## bixbyite In2O3 [Ia-3], nitrogen dopant on an oxygen site complexed with an indium monovacancy, charge +4, C1 symmetry, local vibrational mode: the 3rd highest of 6 found about its light atoms, mainly a stretch of O-N
r2SCAN meta-GGA results
remark: its lab check passed, but had no case like this; further local modes may be missing
harmonic ¹⁴N → ¹⁵N isotope shift for the defect N atom: -4.5 1/cm

## dissociation of adsorbed SiHCl into adsorbed SiH and Cl on Ir(111)
rev-vdW-DF2 results
remark: not checked against measurements
reaction energy E_rxn, non-interacting separate adsorbates: -0.22 eV

## Al2O3 [R-3c], corundum-type structure, in biaxial tension in (0001), equal strains in the plane, free along its normal
RPBE results
remark: past the first instability in r2SCAN
mean in-plane true stress σ∥ (biaxial ε = 16%): 45.3 GPa
mean in-plane true stress σ∥ (biaxial ε = 17%): 45.5 GPa
mean in-plane true stress σ∥ (biaxial ε = 18%): 45.4 GPa
mean in-plane true stress σ∥ (biaxial ε = 19%): 44.7 GPa
mean in-plane true stress σ∥ (biaxial ε = 20%): 43.6 GPa

## Σ9 (111)/(-1-15) asymmetric tilt CSL boundary about the [1-10] axis in fcc Ag
RPBE results
remark: the same calculation in r2SCAN missed its lab check; may depend on the cell's size
γGB: 0.331 J/m^2